free-standing Hf0.5Zr0.5O2 slab (parent phase: antipolar orthorhombic Pbca, orientation: (011), cation layers: 7), indices based on a 10.0 × 5.2 × 5.1 Å unit cell, layered Hf/Zr ordering, bare surfaces by r²SCAN+rVV10 (remark: not checked against measurements) => mean d(M–O_2c) on the higher-E_vac face 2.00 Å, avg. O Bader charge (bound to 2 cations, higher-E_vac face) -1.26 e, mean d(M–O_3c) on the higher-E_vac face 2.14 Å, avg. O Bader charge (bound to 3 cations, higher-E_vac face) -1.32 e
polar o-phase (Pca21) ZrO2 (101) film with 8 layers of metal ions and vacuum on both sides, polar axis along c, 1×2 supercell, 1 O²⁻ transferred from the negative to the positive surface per 74 Å² by r²SCAN+rVV10 (remark: not checked against measurements) => mean bond distance from O to its 2 nearest-neighbor cations at the surface the polarization points toward 2.00 Å, average Bader charge of 2-fold coordinated O on the positive polar surface -1.25 e, mean bond distance from O to its 3 nearest-neighbor cations at the surface the polarization points toward 2.16 Å, average Bader charge of 3-fold coordinated O on the positive polar surface -1.33 e
a free-standing (100) film of 8 cation layers cut from non-polar orthorhombic (Pbcn) HfO2, indexed on a 4.9 × 5.7 × 5.2 Å cell, bare by r²SCAN+rVV10 (remark: not checked against measurements) => average bond length of 2-fold coordinated surface O 1.96 Å, mean net Bader charge of surface O coordinated to 2 metal atoms -1.22 e, average bond length of 3-fold coordinated surface O 2.07 Å, mean net Bader charge of surface O coordinated to 3 metal atoms -1.30 e